According to rev-vdW-DF2, the strontium tin oxide SrSnO2 (space group P4mm) has an E_form of -2.1 eV atom⁻¹.